Calculated properties

1. Ca2Ag4InGa3 (P-4m2): r²SCAN maximum ρλ over the transport axes 14.1 ×10⁻¹⁶ Ω m²
2. Y₄PtAl (F-43m, #216): r²SCAN ε_2^inter(3 eV) 9.1, ε_2^inter(5 eV) 8.2
3. SrYIr₄ (F-43m, #216): r²SCAN ε_2^inter(3 eV) 10, ε_2^inter(5 eV) 5.9
4. Sr₂Pd₅As₂ (P4/mmm, #123): r²SCAN maximum ρλ over the transport axes 18.3 ×10⁻¹⁶ Ω m²
5. AgBiCu2F8 (I422): r²SCAN+U V_zz(Cu) -16.1 ×10²¹ V/m², Cu quadrupolar asymmetry parameter η_Q 0.05, magnitude of e²qQ/h at the Cu site 85.8 MHz, highest ν_NQR(Cu) 42.9 MHz, V_zz(F) 8.40 ×10²¹ V/m², F quadrupolar asymmetry parameter η_Q 0.68
6. Ti₃Ni₅ (Ibam, #72): r²SCAN ε_2^inter(0.5 eV) 59, ε_2^inter(0.75 eV) 37, ε_2^inter(1 eV) 33, ε_2^inter(1.25 eV) 29, ε_2^inter(1.5 eV) 25, ε_2^inter(2 eV) 27
7. Ca₂In₂Bi₃ (C2/m, #12): r²SCAN+rVV10 V_zz(Ca) 1.39 ×10²¹ V/m², Ca quadrupolar asymmetry parameter η_Q 0.10, magnitude of e²qQ/h at the Ca site 1.38 MHz, highest ν_NQR(Ca) 0.295 MHz
8. KCeAgS₃ (Cmcm, #63): r²SCAN+rVV10 calculated min. direct gap 1.10 eV